Calculated properties

RPBE//r²SCAN+rVV10 predicts that the etch step (*F)2(*O)2(*OH)Zn → the surface without it + ZnF2(g) (ZnF2 leaving; once the site has reacted with 2 HF) on bare amorphous InGaZnO4 surface (in-plane supercell area: 1.16 nm2) (remark: not checked against measurements; one patch of a glass that a learned potential made; other bonds change too) has a reaction energy to the separated products of 1.42 eV.